Computed values

compound  symmetry  system  functional  remark  result
H adsorbed on clean Si(111)-2×2 (adatom and rest-atom structure), 5.2 atoms/nm²  -  reaction 1/2 H2(g) → H(surface), 1.53 nm² surface cell  r2SCAN+rVV10  this method missed its lab check on metals; a rebuilt layer, which a real surface needn't reach  ΔE_r averaged over coverage from 0 to this value -0.95 eV; coverage-averaged reaction energy, 3.9 nm⁻² → this coverage -1.11 eV
InGaZnO4  P2/m  Al on Zn's site, Ga and Zn ordered in rows, charge +1, Cs symmetry  RPBE at r2SCAN's lattice  -  average Al–O bond length over 4 bonds to the defect Al 1.817 angstrom